We ran TASK on r2SCAN geometries on Si3Ge (P-4m2) with Be on 2.08% of the Si sites (7.5×10²⁰ cm⁻³) (ordered alloy, periodic array of neutral dopants, site beside 2 Si and 2 Ge, at the undoped r2SCAN lattice, site symmetry mm2, no spin-orbit coupling) (remark: not checked against measurements; another form is close in energy, and other methods may prefer it) and found that its number of delocalised holes introduced per dopant is 2.

When GaAlAs2 (space group P-4m2) with 6.25% of the As atoms replaced by Si (1.4×10²¹ cm⁻³) (ordered alloy, neutral dopants in a periodic supercell, undoped r2SCAN lattice parameters, without SOC) is calculated with LAK on r2SCAN geometries (remark: not checked against measurements), the number of delocalised holes introduced per dopant is 1.

We ran HSE06 on r2SCAN geometries on Sn-substituted GaAs (F-43m, 3.12% Sn occupancy on the As site, 6.9×10²⁰ cm⁻³) (without spin-orbit coupling, periodic arrangement of neutral dopant atoms, undoped bulk r2SCAN cell dimensions) (remark: not checked against measurements) and found that its number of delocalised holes introduced per dopant is 1 and its calculated intrinsic band gap of the host material is 1.304 eV.

We ran TASK on r2SCAN geometries on Si3Ge (P-4m2) with Tl on 2.08% of the Si sites (7.5×10²⁰ cm⁻³) (ordered alloy, periodic array of neutral dopants, site beside 2 Si and 2 Ge, at the undoped r2SCAN lattice, site symmetry mm2, no spin-orbit coupling) (remark: not checked against measurements; another form is close in energy, and other methods may prefer it) and found that its number of delocalised holes introduced per dopant is 1.

When 2H-MoTe2 (space group P63/mmc) with V replacing 3.12% of the Mo atoms (4.1×10²⁰ cm⁻³) (layered bulk, neutral dopants in a periodic supercell, undoped r2SCAN+rVV10 lattice parameters, without SOC) is calculated with TASK on r2SCAN+rVV10 geometries (remark: not checked against measurements), the number of delocalised holes introduced per dopant is 1.

We ran TASK on r2SCAN geometries on crystalline ZnSe (F-43m) containing 6.25 N_Se impurities per hundred Se sites (1.4×10²¹ cm⁻³) (without spin-orbit coupling, periodic arrangement of neutral dopant atoms, undoped bulk r2SCAN cell dimensions) (remark: not checked against measurements) and found that its number of delocalised holes introduced per dopant is 1.

We ran TASK on r2SCAN geometries on AlSb (F-43m) with Be on 6.25% of the Al sites (1.1×10²¹ cm⁻³) (periodic array of neutral dopants, at the undoped r2SCAN+rVV10 lattice, no spin-orbit coupling) (remark: not checked against measurements) and found that its number of delocalised holes introduced per dopant is 1.

We ran r2SCAN on C-substituted AlAs (F-43m, 1.56% C occupancy on the As site, 3.4×10²⁰ cm⁻³) (without spin-orbit coupling, periodic arrangement of neutral dopant atoms, undoped bulk r2SCAN cell dimensions) (remark: not checked against measurements) and found that its number of delocalised holes introduced per dopant is 1.